First-principles data

compound, space group, system, method, result
monoclinic VMoS2Te2, Cm, -, TM, total magnetic moment per atom 0.13 μB/atom
rhombohedral LaZrN2, R-3m, "Pb_Zr, 1/7 substitution", DFT-PBEsol, DOS within ~0.4 eV of E_F 0.269 states/eV per atom
hexagonal Ag5Cu2Al7, P-6m2, -, DFT-HSE06, DOS within ~0.4 eV of E_F 0.236 states/eV per atom
tetragonal Ga2AsBi, I-42d, "(110) facet, 19.1 Å thick film", DFT-HSE06, electron affinity χ 4.01 eV
Zr2NbCN2, P-3m1, -, DFT-PBEsol, DOS within ~0.4 eV of E_F 0.318 states/eV per atom
tetragonal CaYSe2F, P4/nmm, "(100) facet, 4.0 Å thick film", DFT-PBEsol, surface energy σ 0.52 J/m^2
monoclinic Pt4Ni5, C2/m, "(110) facet, 6.7 Å thick film", DFT-r2SCAN, work function 4.88 eV
orthorhombic MoNiP, Pnma, -, HSEsol, DOS within ~0.4 eV of E_F 0.513 states/eV per atom